With r2SCAN+rVV10, we obtain for cubic PtZr6Br15 (space group Im-3m) a NN Pt–Zr separation of 2.62 Å and a NN Zr–Br separation of 2.70 Å. With r²SCAN, we obtain for triclinic BaSiO3 (space group P-1) a NN Si–O separation of 1.60 Å and a NN Ba–O separation of 2.59 Å. Calculations on hexagonal Mn2Au3Al3 (space group P6_3/mcm) with r²SCAN yield a NN Au–Al separation of 2.52 Å and a shortest Mn–Mn distance of 2.75 Å. With r²SCAN, we obtain for monoclinic DyHfF7 (space group P2_1) a NN Hf–F separation of 1.99 Å and a NN Dy–F separation of 2.17 Å.